Calculated properties

Compound	Space group	Functional	Result
Fe3ScRh2O9	P63/mcm	r2SCAN+U	energy lowering from the trial's own spin structure to the most stable one found, whether collinear or non-collinear 20.0 meV per magnetic atom; non-collinear energy gain ΔE at fixed cell and atomic positions 22.2 meV per magnetic atom; spin-spin angle θij of the nearest noncollinear pair 120 deg; noncollinear (NCL) energy gain ΔE vs. the lowest collinear (CL) state 19.4 meV per magnetic atom; E(lowest coplanar or collinear) − E(noncoplanar) 0.0 meV per magnetic atom; stabilisation of the most favourable collinear or non-collinear magnetic structure with respect to FM 273 meV per magnetic atom
Cr2WSe5	C2/m	r2SCAN+rVV10	density 7.02 g/cm^3; E_compound − E_competing phases 96 meV/atom; cohesive energy Ec 4.33 eV atom⁻¹; D(EF) 0.25 per eV per atom